Task: estimate the r²SCAN result for In2Ga2AsP3 (space group R3m).
Answer: density 4.676 g/cc, mean distance to the closest neighbouring atom 2.387 Å, unit cell dimension a 4.040 Å, unit-cell edge length c 40.48 Å, average nearest-neighbor distance for phosphorus atoms 2.241 Å and average nearest-neighbor distance for arsenic atoms 2.337 Å

Task: estimate the rVV10 result for ZrTiSnS6 (space group P3m1) (remark: without LO-TO splitting).
Answer: top zone-centre optical mode 349 cm⁻¹